Calculated properties

Formula, Symmetry, Functional, Remark, Result
popovite (Cu5O2(AsO4)2), -, Boltzmann equation in r²SCAN+U, without scattering by spins, "κ_L,max/κ_L,min at room temperature from the r²SCAN+U phonon BTE 2.70; κ_lat along the lowest-conductivity axis (T = 300 K, BTE, r²SCAN+U) 1.53 W m⁻¹ K⁻¹; average κ_lat (r2SCAN+U, 300 K) 2.77 W m⁻¹ K⁻¹"
AgCrO4, P-1, Boltzmann equation in r²SCAN+U, without scattering by spins, "κ_L,max/κ_L,min at room temperature from the r²SCAN+U phonon BTE 4.53; κ_lat along the lowest-conductivity axis (T = 300 K, BTE, r²SCAN+U) 0.80 W m⁻¹ K⁻¹; average lattice thermal conductivity at room temperature from the Boltzmann transport equation with r2SCAN+U 2.40 W m⁻¹ K⁻¹; κ_l,avg at room temperature and grain size d = 50 nm from r²SCAN+U 1.8 W m⁻¹ K⁻¹"